LiCdTeI (R3m) / r2SCAN / atomic volume 34.6 A^3/atom